DFT results

Calculations on Ge–Te–S glass (10 at.% Ge, 83 at.% Te and 7 at.% S) with r2SCAN+rVV10 (remark: a learned potential made the glass; its conductivities tend to be high) yield an amorphous limit of thermal conductivity (Cahill–Pohl) at 300 K of 0.23 W/(m·K), a high-T Cahill-Watson-Pohl minimum thermal conductivity of 0.23 W/(m·K), a compressional wave velocity of 2.19 km s⁻¹ and a shear wave speed of 1.16 km s⁻¹.
With r2SCAN+rVV10, we obtain for amorphous Al66Y34 oxide (remark: a learned potential made the glass) an amorphous limit of thermal conductivity (Cahill–Pohl) at 300 K of 1.2 W/(m·K), a high-T Cahill-Watson-Pohl minimum thermal conductivity of 1.4 W/(m·K), a compressional wave velocity of 6.55 km s⁻¹ and a shear wave speed of 3.46 km s⁻¹.
With r2SCAN+rVV10, we obtain for silicon aluminum oxynitride glass (Si₀.₆₂Al₀.₃₈O₀.₇₂₄N₀.₇₂₄) (remark: a learned potential made the glass) an amorphous limit of thermal conductivity (Cahill–Pohl) at 300 K of 1.5 W/(m·K), a high-T Cahill-Watson-Pohl minimum thermal conductivity of 2.0 W/(m·K), a compressional wave velocity of 8.65 km s⁻¹ and a shear wave speed of 4.95 km s⁻¹.
Calculations on amorphous Zr57Ta27Al16 oxide with r2SCAN+rVV10 (remark: a learned potential made the glass) yield an amorphous limit of thermal conductivity (Cahill–Pohl) at 300 K of 1.0 W/(m·K), a high-T Cahill-Watson-Pohl minimum thermal conductivity of 1.2 W/(m·K), a compressional wave velocity of 5.44 km s⁻¹ and a shear wave speed of 2.84 km s⁻¹.
With r2SCAN+rVV10, we obtain for Si–Sb–Se glass (19 at.% Si, 27 at.% Sb and 54 at.% Se) (remark: a learned potential made the glass; its conductivities tend to be high) an amorphous limit of thermal conductivity (Cahill–Pohl) at 300 K of 0.25 W/(m·K), a high-T Cahill-Watson-Pohl minimum thermal conductivity of 0.25 W/(m·K), a compressional wave velocity of 2.20 km s⁻¹ and a shear wave speed of 1.18 km s⁻¹.
With r2SCAN+rVV10, we obtain for Ta₀.₅₂Sc₀.₂₆Hf₀.₁₇Si₀.₀₅Ox glass (remark: a learned potential made the glass) an amorphous limit of thermal conductivity (Cahill–Pohl) at 300 K of 0.88 W/(m·K), a high-T Cahill-Watson-Pohl minimum thermal conductivity of 0.97 W/(m·K), a compressional wave velocity of 4.63 km s⁻¹ and a shear wave speed of 2.44 km s⁻¹.
With r2SCAN+rVV10, we obtain for Si₀.₅₄P₀.₂₉Ba₀.₁₇Ox glass (remark: a learned potential made the glass) an amorphous limit of thermal conductivity (Cahill–Pohl) at 300 K of 0.84 W/(m·K), a high-T Cahill-Watson-Pohl minimum thermal conductivity of 0.91 W/(m·K), a compressional wave velocity of 4.59 km s⁻¹ and a shear wave speed of 2.67 km s⁻¹.
Calculations on silicon magnesium calcium oxynitride glass (Si₀.₅₈Mg₀.₃₄Ca₀.₀₈O₁.₀₇₂N₀.₃₃₉) with r2SCAN+rVV10 (remark: a learned potential made the glass) yield an amorphous limit of thermal conductivity (Cahill–Pohl) at 300 K of 1.3 W/(m·K), a high-T Cahill-Watson-Pohl minimum thermal conductivity of 1.6 W/(m·K), a compressional wave velocity of 7.08 km s⁻¹ and a shear wave speed of 4.02 km s⁻¹.
With r2SCAN+rVV10, we obtain for Si–Te–Se glass (5 at.% Si, 32 at.% Te and 63 at.% Se) (remark: a learned potential made the glass; its conductivities tend to be high) an amorphous limit of thermal conductivity (Cahill–Pohl) at 300 K of 0.24 W/(m·K), a high-T Cahill-Watson-Pohl minimum thermal conductivity of 0.24 W/(m·K), a compressional wave velocity of 2.13 km s⁻¹ and a shear wave speed of 1.15 km s⁻¹.
Calculations on hafnium aluminum oxynitride glass (Hf₀.₈₅Al₀.₁₅O₁.₅₇₃N₀.₂₃₅) with r2SCAN+rVV10 (remark: a learned potential made the glass) yield an amorphous limit of thermal conductivity (Cahill–Pohl) at 300 K of 0.93 W/(m·K), a high-T Cahill-Watson-Pohl minimum thermal conductivity of 1.0 W/(m·K), a compressional wave velocity of 4.81 km s⁻¹ and a shear wave speed of 2.54 km s⁻¹.
Calculations on Ti₀.₆₇Nb₀.₂₅Si₀.₀₈Ox glass with r2SCAN+rVV10 (remark: a learned potential made the glass) yield an amorphous limit of thermal conductivity (Cahill–Pohl) at 300 K of 1.1 W/(m·K), a high-T Cahill-Watson-Pohl minimum thermal conductivity of 1.2 W/(m·K), a compressional wave velocity of 5.72 km s⁻¹ and a shear wave speed of 3.11 km s⁻¹.
Calculations on SiB₂N₃H₄ glass (mass density 2.261 g cm⁻³) with r2SCAN+rVV10 (remark: a learned potential made the glass) yield an amorphous limit of thermal conductivity (Cahill–Pohl) at 300 K of 1.8 W/(m·K), a high-T Cahill-Watson-Pohl minimum thermal conductivity of 2.9 W/(m·K), a compressional wave velocity of 9.23 km s⁻¹ and a shear wave speed of 5.00 km s⁻¹.
With r2SCAN+rVV10, we obtain for zinc indium oxide glass (In/(Zn+In) = 0.44) (remark: a learned potential made the glass) an amorphous limit of thermal conductivity (Cahill–Pohl) at 300 K of 0.90 W/(m·K), a high-T Cahill-Watson-Pohl minimum thermal conductivity of 1.0 W/(m·K), a compressional wave velocity of 4.98 km s⁻¹ and a shear wave speed of 2.43 km s⁻¹.
Calculations on Pb₀.₄₆W₀.₄Te₀.₁₄Ox glass with r2SCAN+rVV10 (remark: a learned potential made the glass; the cells have voids) yield an amorphous limit of thermal conductivity (Cahill–Pohl) at 300 K of 0.42 W/(m·K), a high-T Cahill-Watson-Pohl minimum thermal conductivity of 0.43 W/(m·K), a compressional wave velocity of 2.47 km s⁻¹ and a shear wave speed of 1.33 km s⁻¹.
Calculations on silicon calcium oxynitride glass (Si₀.₆₈Ca₀.₃₂O₀.₅₁₇N₀.₇₇₅) with r2SCAN+rVV10 (remark: a learned potential made the glass) yield an amorphous limit of thermal conductivity (Cahill–Pohl) at 300 K of 1.3 W/(m·K), a high-T Cahill-Watson-Pohl minimum thermal conductivity of 1.7 W/(m·K), a compressional wave velocity of 7.60 km s⁻¹ and a shear wave speed of 4.23 km s⁻¹.
With r2SCAN+rVV10, we obtain for amorphous Al38Nb11Te51 oxide (remark: a learned potential made the glass) an amorphous limit of thermal conductivity (Cahill–Pohl) at 300 K of 0.79 W/(m·K), a high-T Cahill-Watson-Pohl minimum thermal conductivity of 0.85 W/(m·K), a compressional wave velocity of 4.18 km s⁻¹ and a shear wave speed of 2.39 km s⁻¹.
Calculations on silicon calcium aluminum oxynitride glass (Si₀.₆₅Ca₀.₂₄Al₀.₁₁O₀.₉₀₆N₀.₅₃₂) with r2SCAN+rVV10 (remark: a learned potential made the glass) yield an amorphous limit of thermal conductivity (Cahill–Pohl) at 300 K of 1.3 W/(m·K), a high-T Cahill-Watson-Pohl minimum thermal conductivity of 1.6 W/(m·K), a compressional wave velocity of 7.29 km s⁻¹ and a shear wave speed of 4.14 km s⁻¹.
Calculations on Zn₀.₇₁Ga₀.₁₅W₀.₁₄Ox glass with r2SCAN+rVV10 (remark: a learned potential made the glass) yield an amorphous limit of thermal conductivity (Cahill–Pohl) at 300 K of 0.88 W/(m·K), a high-T Cahill-Watson-Pohl minimum thermal conductivity of 0.97 W/(m·K), a compressional wave velocity of 4.75 km s⁻¹ and a shear wave speed of 2.33 km s⁻¹.
With r2SCAN+rVV10, we obtain for amorphous C61Si26N13 at 2.732 g/cm³ (remark: a learned potential made the glass) an amorphous limit of thermal conductivity (Cahill–Pohl) at 300 K of 1.7 W/(m·K), a high-T Cahill-Watson-Pohl minimum thermal conductivity of 2.8 W/(m·K), a compressional wave velocity of 10.9 km s⁻¹ and a shear wave speed of 6.30 km s⁻¹.
Calculations on Ge–Te–Se glass (17 at.% Ge, 64 at.% Te and 19 at.% Se) with r2SCAN+rVV10 (remark: a learned potential made the glass; its conductivities tend to be high) yield an amorphous limit of thermal conductivity (Cahill–Pohl) at 300 K of 0.24 W/(m·K), a high-T Cahill-Watson-Pohl minimum thermal conductivity of 0.24 W/(m·K), a compressional wave velocity of 2.20 km s⁻¹ and a shear wave speed of 1.20 km s⁻¹.
With r2SCAN+rVV10, we obtain for Ge–As–Te glass (34 at.% Ge, 32 at.% As and 34 at.% Te) (remark: a learned potential made the glass; its conductivities tend to be high) an amorphous limit of thermal conductivity (Cahill–Pohl) at 300 K of 0.32 W/(m·K), a high-T Cahill-Watson-Pohl minimum thermal conductivity of 0.32 W/(m·K), a compressional wave velocity of 2.62 km s⁻¹ and a shear wave speed of 1.45 km s⁻¹.
With r2SCAN+rVV10, we obtain for amorphous Ga38Sn33In29 oxide (remark: a learned potential made the glass) an amorphous limit of thermal conductivity (Cahill–Pohl) at 300 K of 0.94 W/(m·K), a high-T Cahill-Watson-Pohl minimum thermal conductivity of 1.1 W/(m·K), a compressional wave velocity of 5.10 km s⁻¹ and a shear wave speed of 2.60 km s⁻¹.
With r2SCAN+rVV10, we obtain for tin silicon oxide glass (Si/(Sn+Si) = 0.24) (remark: a learned potential made the glass) an amorphous limit of thermal conductivity (Cahill–Pohl) at 300 K of 0.93 W/(m·K), a high-T Cahill-Watson-Pohl minimum thermal conductivity of 1.0 W/(m·K), a compressional wave velocity of 4.98 km s⁻¹ and a shear wave speed of 2.69 km s⁻¹.
Calculations on amorphous Ge50As14Te26Se10 with r2SCAN+rVV10 (remark: a learned potential made the glass; its conductivities tend to be high) yield an amorphous limit of thermal conductivity (Cahill–Pohl) at 300 K of 0.36 W/(m·K), a high-T Cahill-Watson-Pohl minimum thermal conductivity of 0.37 W/(m·K), a compressional wave velocity of 2.90 km s⁻¹ and a shear wave speed of 1.63 km s⁻¹.